Within rev-vdW-DF2, the band of the O-H stretch of hydrogen-bonded OH bonded to Si (the higher in wavenumber of 2 such; one mode per cell) at the reacting site after the step O-H* + SiMe3(NC4H8) → O-SiMe2(NC4H8)* + CH4 on (101) surface of α-cristobalite SiO<sub>2</sub> with 4.9 Q³ silanols/nm² (supercell cross-section 1.6 nm²) (remark: the product may have lower forms) is found to have an avg. bond length (stretching bonds) of 0.990 Å.